First-principles data

| crystal | space group | case | method | result |
|---|---|---|---|---|
| La2SiO4(CO3) | P-1, triclinic | at 600 K | DFT-r2SCAN | cubic anharmonicity of the forces at classical thermal amplitudes as a percentage of the harmonic term 18; four-phonon scattering as a percentage of all scattering of heat-carrying phonons 23; coherence contribution to lattice thermal conductivity in percent 36 |
| SrMnN2 | P21/c, monoclinic | at 300 K | DFT-r2SCAN | cubic anharmonicity of the forces at classical thermal amplitudes as a percentage of the harmonic term 18; four-phonon scattering as a percentage of all scattering of heat-carrying phonons 9; coherence contribution to lattice thermal conductivity in percent 13 |
| InAl3(BO3)4 | R32, rhombohedral | at 600 K | DFT-r2SCAN | cubic anharmonicity of the forces at classical thermal amplitudes as a percentage of the harmonic term 16; four-phonon scattering as a percentage of all scattering of heat-carrying phonons 9; coherence contribution to lattice thermal conductivity in percent 22 |
| Nb2Ru3Ge2 | R3m, rhombohedral | at 300 K | DFT-r2SCAN | cubic anharmonicity of the forces at classical thermal amplitudes as a percentage of the harmonic term 12; four-phonon scattering as a percentage of all scattering of heat-carrying phonons 5; coherence contribution to lattice thermal conductivity in percent 1 |
| brownmillerite-type Sr2MnAlO5 | - | at 300 K | r²SCAN+U | cubic anharmonicity of the forces at classical thermal amplitudes as a percentage of the harmonic term 15; four-phonon scattering as a percentage of all scattering of heat-carrying phonons 14; coherence contribution to lattice thermal conductivity in percent 17 |
| Nd3GaO6 | Cmc21 | at 600 K | DFT-r2SCAN | cubic anharmonicity of the forces at classical thermal amplitudes as a percentage of the harmonic term 24; four-phonon scattering as a percentage of all scattering of heat-carrying phonons 9; coherence contribution to lattice thermal conductivity in percent 21 |
| WMoTe3Se | P-6m2, hexagonal | at 300 K | r²SCAN+rVV10 | cubic anharmonicity of the forces at classical thermal amplitudes as a percentage of the harmonic term 13; four-phonon scattering as a percentage of all scattering of heat-carrying phonons 3; coherence contribution to lattice thermal conductivity in percent 0.00 |
| CaSn2O5 | P-1, triclinic | at 300 K | DFT-r2SCAN | cubic anharmonicity of the forces at classical thermal amplitudes as a percentage of the harmonic term 15; four-phonon scattering as a percentage of all scattering of heat-carrying phonons 20; coherence contribution to lattice thermal conductivity in percent 15 |
| α-Fe2O3 | R-3c, rhombohedral | at 600 K | r²SCAN+U | cubic anharmonicity of the forces at classical thermal amplitudes as a percentage of the harmonic term 21; four-phonon scattering as a percentage of all scattering of heat-carrying phonons 10; coherence contribution to lattice thermal conductivity in percent 11 |
| HgCd4S5 | R3m | at 300 K | r²SCAN+rVV10 | cubic anharmonicity of the forces at classical thermal amplitudes as a percentage of the harmonic term 25; four-phonon scattering as a percentage of all scattering of heat-carrying phonons 35; coherence contribution to lattice thermal conductivity in percent 7 |
| Sr2CoScPO3 | P4/nmm, tetragonal | at 300 K | DFT-r2SCAN | cubic anharmonicity of the forces at classical thermal amplitudes as a percentage of the harmonic term 16; four-phonon scattering as a percentage of all scattering of heat-carrying phonons 23; coherence contribution to lattice thermal conductivity in percent 16 |
| CrSnSe3 | P21/m, monoclinic | at 600 K | r²SCAN+rVV10 | cubic anharmonicity of the forces at classical thermal amplitudes as a percentage of the harmonic term 27; four-phonon scattering as a percentage of all scattering of heat-carrying phonons 14; coherence contribution to lattice thermal conductivity in percent 6 |
| Ca5SnSe6 | C2/m, monoclinic | at 600 K | r²SCAN+rVV10 | cubic anharmonicity of the forces at classical thermal amplitudes as a percentage of the harmonic term 28; four-phonon scattering as a percentage of all scattering of heat-carrying phonons 20 |
| Ba3SnP3 | P21/c | at 600 K | r²SCAN+rVV10 | cubic anharmonicity of the forces at classical thermal amplitudes as a percentage of the harmonic term 29; four-phonon scattering as a percentage of all scattering of heat-carrying phonons 19; coherence contribution to lattice thermal conductivity in percent 43 |
| BaPdV2O8 | P-3, trigonal | at 600 K | DFT-r2SCAN | cubic anharmonicity of the forces at classical thermal amplitudes as a percentage of the harmonic term 21; four-phonon scattering as a percentage of all scattering of heat-carrying phonons 20; coherence contribution to lattice thermal conductivity in percent 31 |
| YVSe4 | P-1 | at 300 K | r²SCAN+rVV10 | cubic anharmonicity of the forces at classical thermal amplitudes as a percentage of the harmonic term 18; four-phonon scattering as a percentage of all scattering of heat-carrying phonons 9; coherence contribution to lattice thermal conductivity in percent 6 |
| half-Heusler DyPtSb | - | at 600 K | DFT-r2SCAN | cubic anharmonicity of the forces at classical thermal amplitudes as a percentage of the harmonic term 22; four-phonon scattering as a percentage of all scattering of heat-carrying phonons 14; coherence contribution to lattice thermal conductivity in percent 4 |
| Zr3N4 | R-3m | at 300 K | DFT-r2SCAN | cubic anharmonicity of the forces at classical thermal amplitudes as a percentage of the harmonic term 12; four-phonon scattering as a percentage of all scattering of heat-carrying phonons 19; coherence contribution to lattice thermal conductivity in percent 12 |
| BaCdSbF | P4/nmm, tetragonal | at 300 K | r²SCAN+rVV10 | cubic anharmonicity of the forces at classical thermal amplitudes as a percentage of the harmonic term 23; four-phonon scattering as a percentage of all scattering of heat-carrying phonons 9; coherence contribution to lattice thermal conductivity in percent 4 |
| Al3Te3I | Pnma, orthorhombic | at 300 K | r²SCAN+rVV10 | cubic anharmonicity of the forces at classical thermal amplitudes as a percentage of the harmonic term 18; four-phonon scattering as a percentage of all scattering of heat-carrying phonons 14; coherence contribution to lattice thermal conductivity in percent 2 |
| CdIn4P4Se | R3m | at 600 K | r²SCAN+rVV10 | cubic anharmonicity of the forces at classical thermal amplitudes as a percentage of the harmonic term 26; four-phonon scattering as a percentage of all scattering of heat-carrying phonons 34; coherence contribution to lattice thermal conductivity in percent 2 |
| PtP2S6 | C2, monoclinic | at 600 K | r²SCAN+rVV10 | cubic anharmonicity of the forces at classical thermal amplitudes as a percentage of the harmonic term 20; four-phonon scattering as a percentage of all scattering of heat-carrying phonons 11; coherence contribution to lattice thermal conductivity in percent 2 |
| NaAlSi2O6 jadeite | - | at 600 K | DFT-r2SCAN | cubic anharmonicity of the forces at classical thermal amplitudes as a percentage of the harmonic term 18; four-phonon scattering as a percentage of all scattering of heat-carrying phonons 16; coherence contribution to lattice thermal conductivity in percent 22 |
| AgBi2RhO6 | R3, rhombohedral | at 300 K | DFT-r2SCAN | cubic anharmonicity of the forces at classical thermal amplitudes as a percentage of the harmonic term 17; four-phonon scattering as a percentage of all scattering of heat-carrying phonons 14; coherence contribution to lattice thermal conductivity in percent 25 |